Simulation summary

additional ruthenium atom in the amorphous W39Si23N38 matrix, largest interstitial voids as initial sites, relaxed, arithmetic mean over sites by RPBE on r2SCAN geometries (remark: not checked against measurements; a learned potential made the glass; the glass settled further at some sites) -> E_sol (ref. bulk Ru) 0.45 eV
regular Si-Si bond near the SiO2/Si0.5Ge0.5(001) interface with Si0.5Ge0.5 strained to Si, 1.6 Å into the Si0.5Ge0.5 from interface 1, total charge 0, reaction: Si-Si + HF → Si-F + H-Si by HISS + transition-state theory with a kT/h prefactor (remark: one path at one site in one model; not checked against measurements) -> decadic logarithm of the forward rate constant in 1/s, corrected for zero-point energy, at 125 °C -13.3, decadic logarithm of the forward rate constant in 1/s, corrected for zero-point energy, at 400 °C -2.3
Ru (ruthenium metal) (space group P63/mmc), zirconium on a ruthenium site at an I2-type (0001) stacking fault by PBEsol on r2SCAN geometries (remark: not checked against measurements) -> E_seg at the site nearest the fault plane, negative for binding -0.559 eV
an O vacancy near the interface of amorphous Al2O3 on amorphous InGaZn4O7, 3.0 Å into the amorphous Al2O3 from interface 2, at a site bonded to 3 Al by HSE06 (remark: one site in one model; this method missed its lab check) -> Fermi contact coupling of 27Al at the atom carrying the most spin, charge state +1 395.2 MHz
ZrCl4 on amorphous Si2N2O with 1.7 NH2/nm², 3.4 OH/nm² and 3.4 NH/nm², coverage 0.85 × 10¹⁴ cm⁻², molecular state by HSE06-D3//r2SCAN+rVV10 (remark: not checked against measurements; one small patch, and a learned potential made the glass; the surface is metastable, as it has a lower form) -> adsorption energy (negative if bound) -1.86 eV
IrAl (space group Pm-3m), free-standing 0.42 nm thick (110) film, 2 atomic layers by PBEsol on rescaled r2SCAN geometries (remark: not checked against measurements) -> E − E_bulk per atom at 0 K 0.962 eV atom⁻¹, excess energy per unit nominal surface area at 0 K 2.44 J/m^2
diamond cubic Si (space group Fd-3m), Al on Si's site next to S on Si's site, charge 0, spin 1/2, about Cs symmetry, nucleus: S with 2 Si at 2.30 Å and 1 Al at 2.43 Å, part of the defect, 2.76 Å from the atom with the most spin by DD-PBE0 on HSE06 geometries (remark: the isotropic part lacks core polarization) -> isotropic ³³S hyperfine constant 165 MHz, ³³S anisotropic hf interaction constant b (A_parallel = a_iso + 2b) 2.01 MHz
β-silicon nitride, N interstitial (N(i)), charge state +1, C1 symmetry by HSE06 at r2SCAN's lattice (remark: the structure may be metastable in r2SCAN) -> N-N bond distance at the defect site 1.224 Å